Ni₆HfAl intermetallic (space group P-6m2, no. 187)
functional: PBEsol+DMFT
maximum PM-phase persistent d-shell moment: 0.099 μB
max. d-shell μ_inst: 1.005 μB
quasiparticle mass enhancement: 1.388

titanium zirconium nitride (Ti₄ZrN₄) (space group I4/m, no. 87)
functional: PBEsol+DMFT
maximum PM-phase persistent d-shell moment: 0.078 μB
max. d-shell μ_inst: 1.462 μB
quasiparticle mass enhancement: 1.129

LuNbN2 (space group P63/mmc)
functional: PBEsol+DMFT
maximum PM-phase persistent d-shell moment: 0.000 μB
max. d-shell μ_inst: 1.578 μB

Ni₂In₃ intermetallic (space group P-3m1, no. 164)
functional: PBEsol+DMFT
maximum PM-phase persistent d-shell moment: 0.037 μB
max. d-shell μ_inst: 0.952 μB
quasiparticle mass enhancement: 1.216

HfTiN2 (space group I41/amd)
functional: PBEsol+DMFT
maximum PM-phase persistent d-shell moment: 0.130 μB
max. d-shell μ_inst: 1.460 μB
quasiparticle mass enhancement: 1.190

titanium tantalum silicide (TiTa₃Si₂) (space group Fmm2, no. 42), +1.5% biaxial (001) strain at constant perpendicular cell length
functional: PBEsol+DMFT
maximum PM-phase persistent d-shell moment: 0.124 μB
max. d-shell μ_inst: 1.609 μB
quasiparticle mass enhancement: 1.046

LaCoNiAs2 (space group F222)
functional: PBEsol+DMFT
maximum PM-phase persistent d-shell moment: 0.477 μB
max. d-shell μ_inst: 1.426 μB
quasiparticle mass enhancement: 1.627

ScPdCoIn intermetallic (space group F-43m, no. 216)
functional: PBEsol+DMFT
maximum PM-phase persistent d-shell moment: 0.894 μB
max. d-shell μ_inst: 1.591 μB
quasiparticle mass enhancement: 2.556

strontium ruthenium oxide (SrRuO₃) (space group I4/mcm, no. 140), (110) biaxial strain, ε = +0.5%
functional: PBEsol+DMFT
maximum PM-phase persistent d-shell moment: 1.197 μB
max. d-shell μ_inst: 1.846 μB
quasiparticle mass enhancement: 2.554

tantalum tungsten vanadium carbide (Ta₂WVC₄) (space group Pmm2, no. 25)
functional: PBEsol+DMFT
maximum PM-phase persistent d-shell moment: 0.312 μB
max. d-shell μ_inst: 1.763 μB
quasiparticle mass enhancement: 1.108

Fe₃GaZn₂ intermetallic (space group P6/mmm, no. 191), with the lattice vectors of Fe₃GaSn₂
functional: PBEsol+DMFT
maximum PM-phase persistent d-shell moment: 2.193 μB
max. d-shell μ_inst: 2.551 μB

Rh3CuAl4 (space group P4/mmm)
functional: PBEsol+DMFT
maximum PM-phase persistent d-shell moment: 0.037 μB
max. d-shell μ_inst: 1.112 μB
quasiparticle mass enhancement: 1.058

magnesium nickel antimonide (MgNi₂Sb) (space group Immm, no. 71)
functional: PBEsol+DMFT
maximum PM-phase persistent d-shell moment: 0.036 μB
max. d-shell μ_inst: 0.864 μB
quasiparticle mass enhancement: 1.204

Pd₂AgGa intermetallic (space group P4/mmm, no. 123)
functional: PBEsol+DMFT
maximum PM-phase persistent d-shell moment: 0.009 μB
max. d-shell μ_inst: 0.680 μB
quasiparticle mass enhancement: 1.017

chromium gallium telluride (CrGa₂Te₄) (space group P-3m1, no. 164)
functional: PBEsol+DMFT
maximum PM-phase persistent d-shell moment: 4.075 μB
max. d-shell μ_inst: 4.196 μB

Ti₂SSeTe₂ (space group Imm2, no. 44)
functional: PBEsol+DMFT
maximum PM-phase persistent d-shell moment: 0.020 μB
max. d-shell μ_inst: 1.541 μB